When Pb6 S1 Se4 Te1 in P-6m2 is calculated with MACE-MPA-0 (machine-learned potential), the lowest zone-centre optic mode frequency (negative when imaginary) is -40.61 1/cm.
We ran DFT-LDA on α-cristobalite SiO2 in P43212 (+2.25% shear strain between [001] and [100]) and found that its static εr is 4.1. In experiments on unstrained SiO2 (cristobalite, P41212), the static permittivity is 3.81 (ceramic, microwave frequency).
When Pb2ZrTiO6 in P4mm is calculated with GGA-PBE, the calculated band gap is 2.27 eV.
We ran MACE-MPA-0 (machine-learned potential) on Fe1 Ni1 in R-3m and found that its heat of formation is 0.02 eV atom⁻¹.